First-principles data

compound; symmetry; observed; functional; result
La-Ni-Al compound LaNiAl; Pnma; -; r²SCAN; "density 6.24 g/cm³; energy above competing phases 29 meV/atom; cohesive energy 4.56 eV/atom; states at Fermi level 0.30 per eV per atom"
Cs₂LaSb₄O₁₂Cl; R-3; -; r2SCAN+rVV10; "density 4.99 g/cm³; energy above competing phases -1 meV/atom; cohesive energy 4.67 eV/atom"
Ac₂O₃ (actinium oxide); P2₁/m; Ac2O3 (hexagonal La2O3 type, P-3m1): density 9.19 g/cm³ (X-ray diffraction); r2SCAN+rVV10; "density 9.44 g/cm³; energy above competing phases 98 meV/atom; cohesive energy 6.78 eV/atom"
Na₄CaPbIn₂SeS₇; Pm; -; r²SCAN; "density 4.07 g/cm³; energy above competing phases 57 meV/atom; cohesive energy 3.47 eV/atom"